LDA predicts that defective SrHfO3 in the perovskite structure with 1 O vacancy and 2 Hf-site Sc per 8 f.u. (lowest arrangement found, stress-free, space group Pm, pseudocubic axes a ≤ b ≤ c, single domain at 0 K and fixed strain) (remark: not checked against measurements) has a dielectric constant along a between fields of ±1 MV/cm of 26.8, an a-axis polarisation induced by a field of 1 MV/cm of 2.28 μC cm⁻² and a stored energy density ∫E dP from 0 to 1 MV/cm along a of 1.14 J/cm³.

LDA gives anatase TiO2 with 1 Sc for Ti and 1 Cl for O in 8 formula units (lowest arrangement found, stress-free, space group Cm, the ideal anatase cell's axes a ≤ b, single domain at 0 K and fixed strain) (remark: the same calculation in r2SCAN+rVV10 missed its lab check; functionals give different space groups; the cell is polar, so this may be a frozen ferroelectric's response) a large-signal ε_r (E ∥ b, ±1 MV/cm) of 84.3, an induced dielectric polarization P_ind (E ∥ b, 1 MV/cm) of 7.38 μC cm⁻² and a stored energy density at 1 MV/cm along the b axis of 2.97 J/cm³.

LDA gives rutile TiO2–HfO2 with (001) superlattice ordering (1 and 1 cation planes in turn, stress-free, space group Cmm2, the ideal rutile cell's axes a ≤ b, single domain at 0 K and fixed strain) (remark: the same calculation in r2SCAN+rVV10 missed its lab check; the cell is polar, so this may be a frozen ferroelectric's response; undoped rutile TiO2 comes out much too soft) a cross-plane relative permittivity ε_r between applied fields of ±1 MV/cm of 33.2, a polarization induced by 1 MV/cm (normal to the layers, in the stiffer sense) of 2.76 μC/cm², an energy density stored at 1 MV/cm (normal to the layers, in the stiffer sense) of 1.35 J/cm³, a polarization induced by 1 MV/cm (normal to the layers, in the softer sense) of 2.94 μC/cm² and an energy density stored at 1 MV/cm (normal to the layers, in the softer sense) of 1.48 J/cm³.

PBEsol predicts that the Sr3Ti2O7 member of the Ruddlesden-Popper homologous series ((001) film at -3% biaxial strain, space group Ccce, the ideal Ruddlesden-Popper cell's axes a ≤ b, single domain at 0 K and fixed strain) (remark: the same calculation in r2SCAN+rVV10 missed its lab check) has a through-thickness large-signal dielectric constant κ for a ±1 MV/cm field swing of 40.5, an induced polarization along the film normal at E = 1 MV/cm of 3.50 μC cm⁻² and an electrostatic energy density stored at 1 MV/cm along the film normal of 1.76 J/cm³.

LDA predicts that an anatase TiO2 supercell of 8 formula units with 1 Ti replaced by Nd and 1 H added interstitially (lowest arrangement found, stress-free, space group P1, the ideal anatase cell's axes a ≤ b, single domain at 0 K and fixed strain) (remark: the same calculation in r2SCAN+rVV10 missed its lab check; the cell is polar, so this may be a frozen ferroelectric's response) has a dielectric constant along a between fields of ±1 MV/cm of 37.2, an induced polarization along the a axis at 1 MV/cm for the stiffer field polarity of 3.20 μC cm⁻², a W_st (1 MV/cm, E ∥ a, stiffer sense) of 1.58 J/cm³, a P(1 MV/cm) − P(0) along a in the softer sense of 3.22 μC cm⁻² and a volumetric energy density on charging to 1 MV cm⁻¹ in the dielectrically softer sense along a of 1.61 J/cm³.

LDA predicts that a rock-salt MgO supercell with 4 of its 16 Mg atoms replaced by Be (one quasi-random cell, (111) film at 0% biaxial strain, space group P1, pseudocubic axes a ≤ b ≤ c, single domain at 0 K and fixed strain) (remark: not checked against measurements; for one orientation of the dopants; r2SCAN+rVV10 misses the rise in permittivity seen in real (Be,Mg)O films) has a through-thickness large-signal dielectric constant κ for a ±1 MV/cm field swing of 9.14, an induced polarization along the film normal at E = 1 MV/cm of 0.72 μC cm⁻² and an electrostatic energy density stored at 1 MV/cm along the film normal of 0.36 J/cm³.

r2SCAN+rVV10 with PBEsol's Born charges and ε∞ gives perovskite SrTiO3 with 2 Gd for Sr and 1 Sr vacancy in 8 formula units (lowest arrangement found, stress-free, space group Pmm2, pseudocubic axes a ≤ b ≤ c, single domain at 0 K and fixed strain) (remark: this method missed its lab check; the cell is polar, so this may be a frozen ferroelectric's response; omits the quantum motion that keeps real SrTiO3 non-polar) a large-signal ε_r (E ∥ b, ±1 MV/cm) of 86.7, an induced dielectric polarization P_ind (E ∥ b, 1 MV/cm) of 7.59 μC cm⁻² and a stored energy density at 1 MV/cm along the b axis of 3.72 J/cm³.

r2SCAN+rVV10 with PBEsol's Born charges and ε∞ gives perovskite SrTiO3 with 4 La for Sr and 4 Al for Ti in 8 formula units (one quasi-random cell, stress-free, space group Cc, pseudocubic axes a ≤ b ≤ c, single domain at 0 K and fixed strain) (remark: this method missed its lab check; omits the quantum motion that keeps real SrTiO3 non-polar) a dielectric constant along a between fields of ±1 MV/cm of 42.9, an induced polarization along the a axis at 1 MV/cm for the stiffer field polarity of 3.70 μC cm⁻², a W_st (1 MV/cm, E ∥ a, stiffer sense) of 1.84 J/cm³, a P(1 MV/cm) − P(0) along a in the softer sense of 3.72 μC cm⁻² and a volumetric energy density on charging to 1 MV cm⁻¹ in the dielectrically softer sense along a of 1.85 J/cm³.